First-principles data

Mg2Se4SnZn [C2/m, no. 12] | DFT (r2SCAN) | unit cell dimension a: 13.14 Å | lattice parameter b: 3.943 Å | c-axis lattice parameter: 6.853 Å | ρ: 5.211 g/cm^3 | avg. NN distance r_NN: 2.745 Å | β (conventional cell): 100.1 °
Co2CrNPd [P4/mmm, no. 123] | PET-OMat-S (machine-learned potential) | volume per atom: 11.1 Å³/atom
Hf2ZrN [Cmmm] | PET-MAD-S 1.6 (machine-learned potential) | volume per atom: 17.5 Å³/atom
Mg5Zr3 [I4/mmm], -3% biaxial strain in the (001) plane | MACE-MPA-0 (machine-learned potential) | strain energy per atom: 12.85 meV/atom | average in-plane stress (tensile positive): -3.283 GPa
AlGaN4Sc2 [I-4, no. 82], uniaxial strain ∥ [110]: +3% | MACE-MPA-0 (machine-learned potential) | strain energy per atom: 3.783 meV/atom | uniaxial stress (tension positive): 2.913 GPa
anatase TiO2 [I41/amd], +1.12% shear strain between [001] and [100] | mBEEF | orientationally averaged effective hole mass (harmonic average): 1.527 m₀ | strain energy per atom: 0.344 meV/atom | shearing stress: 0.576 GPa [experimental value: unstrained TiO2 (anatase, I41/amd): hole mass = 0.8 m_e (298 K)]
BaGe2PbRh [I4mm, no. 107] | hybrid DFT (HSE06) | bulk modulus: 76 GPa
Pd2S2SeTe [P1, no. 1], P1 ordering, 67% unlike pairs | Hartree-Fock | computed band gap E_g: 7.67 eV
Co2Fe6MnNi [P4mm, no. 99], P4mm ordering, 14% unlike pairs | DFT (r2SCAN) | magnetization M: 2.48 μB/atom
C8H18N2Te4 [C2/m, no. 12] | r2SCAN+rVV10 | orientationally averaged effective hole mass (harmonic average): 1.224 m₀
Ca2Co3NiSi4 [C222, no. 21] | hybrid DFT (HSE06) (remark: doubtful: it includes the strain energy of another functional's geometry) | formation energy per atom: -0.45 eV/atom
CdZn3Se3Te [R3m] | MACE-MPA-0 (machine-learned potential) | elastic constant C44: 17.40 GPa | isotropic Poisson ratio (VRH): 0.319 | v_L (polycrystal): 3.787 km s⁻¹ | transverse acoustic velocity v_T in polycrystalline form: 1.953 km s⁻¹ | θ_D from the mean sound velocity: 217.7 K